Calculated properties

Within r2SCAN+rVV10, tetrakis(dimethylamido)hafnium adsorbed on a full inhibitor layer of (dimethylamino)trimethylsilane (bound by SiMe3(NMe2) → SiC5H14N* + ½ H2; 1.8 per nm²), less one molecule per cell, on bare Pt(111) (1.67 nm² cell) (remark: not checked against measurements) is found to have a molecular adsorption energy (negative if bound) of -3.42 eV.

HfI4 adsorbed on a full inhibitor layer of trimethoxy(propyl)silane (bound by Si(nPr)(OMe)3 + H* → SiC5H13O2* + CH4O; 2.8 per nm²), less one molecule per cell, on non-crystalline SiO<sub>2</sub> with 4.1 surface OH groups per square nanometer (surface cell area 1.45 nm²) was studied in HSE06-D3(BJ)//r2SCAN+rVV10 (remark: not checked against measurements; one patch of a glass that a learned potential made; the slab has a lower form), where its molecular adsorption energy (negative if bound) equals -1.55 eV.

Within r2SCAN+rVV10, RuO4 adsorbed on a full inhibitor layer of acetylacetone (enol) (bound by Hacac + NH2* → C5H7O2* + NH3; 3.4 per nm²), less one molecule per cell, on amorphous Si<sub>3</sub>N<sub>4</sub> with 4.3 NH<sub>2</sub> and 4.3 NH per 100 Å² of surface (surface cell area 1.16 nm²) (remark: not checked against measurements; one patch of a glass that a learned potential made; the slab has a lower form) is found to have a molecular adsorption energy (negative if bound) of -0.63 eV.

Within r2SCAN+rVV10, bis(cyclopentadienyl)ruthenium adsorbed on a full inhibitor layer of butanethiol (bound by BuSH → C4H9S* + ½ H2; 6.1 per nm²) on clean (111) facet of Cu (surface cell area 1.48 nm²) (remark: not checked against measurements) is found to have a molecular adsorption energy (negative if bound) of -0.38 eV.

Trimethylindium adsorbed on a full inhibitor layer of aniline (bound by aniline → C6H6N* + ½ H2; 2.6 per nm²), less one molecule per cell, on clean (110) facet of Mo (surface cell area 1.54 nm²) was studied in rev-vdW-DF2//r2SCAN+rVV10 (remark: not checked against measurements), where its molecular adsorption energy (negative if bound) equals -1.87 eV.

Within HSE06-D3(BJ)//r2SCAN+rVV10, Mo(CO)6 adsorbed on Cl-terminated Si(100)-(2×1), one Cl per surface dimer atom (surface cell area 1.18 nm²) (remark: not checked against measurements) is found to have a molecular adsorption energy (negative if bound) of -0.38 eV.

Bis(ethylbenzene)molybdenum adsorbed on bare W(110) (1.13 nm² cell) was studied in optB88-vdW//r2SCAN+rVV10 (remark: not checked against measurements; a lower, reacted state exists; a structure isn't fully relaxed; crowded by its periodic images; the adsorbed molecule has a nearly broken bond), where its molecular adsorption energy (negative if bound) equals -3.85 eV.

(diisopropylamino)silane adsorbed on a full inhibitor layer of aniline (bound by aniline → C6H6N* + ½ H2; 1.9 per nm²) on bare Ru(0001) (1.57 nm² cell) was studied in rev-vdW-DF2//r2SCAN+rVV10 (remark: not checked against measurements), where its molecular adsorption energy (negative if bound) equals -2.81 eV.

Within ωB97M-V//r2SCAN+rVV10, HfCl4 adsorbed on a full inhibitor layer of iodoethane (bound by EtI → C2H5* + I*; 1.7 per nm²), less one molecule per cell, on amorphous HfO2 with 6.7 OH per nm² (1.19 nm² cell) (remark: not checked against measurements; includes a rearrangement of the surface; one patch of a glass that a learned potential made) is found to have a molecular adsorption energy (negative if bound) of -2.66 eV.

Bis(cyclopentadienyl)dihydridomolybdenum adsorbed on Cu<sub>2</sub>O(100) with 5.6×10¹⁴ cm⁻² bridging OH (copper native oxide model) (surface cell area 1.43 nm²) was studied in HSE06-D3(BJ)//r2SCAN+rVV10 (remark: not checked against measurements), where its molecular adsorption energy (negative if bound) equals -1.18 eV.

Within optB88-vdW//r2SCAN+rVV10, dicarbonyl(methylcyclopentadienyl)(nitrosyl)molybdenum adsorbed on a full inhibitor layer of (dimethylamino)trimethylsilane (bound by SiMe3(NMe2) + H* → SiC3H9* + C2H7N; 2.7 per nm²), less one molecule per cell, on non-crystalline Al<sub>2</sub>O<sub>3</sub> with 7.2 surface OH groups per square nanometer (surface cell area 1.11 nm²) (remark: not checked against measurements; one patch of a glass that a learned potential made; the slab has a lower form) is found to have a molecular adsorption energy (negative if bound) of -1.03 eV.

Within optB88-vdW//r2SCAN+rVV10, HfCl4 adsorbed on bare TiC(100) (1.21 nm² cell) (remark: not checked against measurements) is found to have a molecular adsorption energy (negative if bound) of -2.68 eV.

Within optB88-vdW//r2SCAN+rVV10, bis(cyclopentadienyl)ruthenium adsorbed on a full inhibitor layer of aniline (bound by aniline → C6H6N* + ½ H2; 4.5 per nm²) on clean (100) surface of TiN (surface cell area 1.78 nm²) (remark: not checked against measurements; its electronic state is in doubt) is found to have a molecular adsorption energy (negative if bound) of -0.66 eV.

Within rev-vdW-DF2//r2SCAN+rVV10, butanethiol adsorbed on AlN(0001) with three NH<sub>2</sub> and one NH<sub>3</sub> per four surface Al atoms (surface cell area 1.00 nm²) (remark: not checked against measurements; the polar slab has an unscreened field) is found to have a molecular adsorption energy (negative if bound) of -0.48 eV.

MoO2Cl2 adsorbed on a full inhibitor layer of aniline (bound by aniline + OH* → C6H6N* + H2O; 2.7 per nm²), less one molecule per cell, on amorphous MoO<sub>3</sub> with 4.1 OH/nm² (model of the native oxide on Mo) (surface cell area 1.46 nm²) was studied in optB88-vdW//r2SCAN+rVV10 (remark: not checked against measurements; a structure isn't fully relaxed; one patch of a glass that a learned potential made), where its molecular adsorption energy (negative if bound) equals -1.14 eV.

Within optB88-vdW//r2SCAN+rVV10, HfCl4 adsorbed on a full inhibitor layer of acetic acid (bound by AcOH + OH* → C2H3O2* + H2O; 3.4 per nm²) on amorphous WO<sub>3</sub> with 4.1 OH/nm² (model of the native oxide on W) (surface cell area 1.46 nm²) (remark: not checked against measurements; one patch of a glass that a learned potential made) is found to have a molecular adsorption energy (negative if bound) of -1.43 eV.

HfCl4 adsorbed on a full inhibitor layer of (dimethylamino)trimethylsilane (bound by SiMe3(NMe2) + H* → SiC3H9* + C2H7N; 3.0 per nm²), less one molecule per cell, on hydroxylated m-ZrO<sub>2</sub>(-111) slab carrying 4.5 bridging OH per nm² (surface cell area 1.33 nm²) was studied in ωB97M-V//r2SCAN+rVV10 (remark: not checked against measurements; includes a rearrangement of the surface), where its molecular adsorption energy (negative if bound) equals -2.60 eV.

Tricarbonyl(2,3-dimethylbutadiene)ruthenium adsorbed on wurtzite CoO(0001) with 5.7 bridging OH per nm² (a model of cobalt's native oxide) (1.40 nm² cell) was studied in r2SCAN+rVV10 (remark: not checked against measurements), where its molecular adsorption energy (negative if bound) equals -0.79 eV.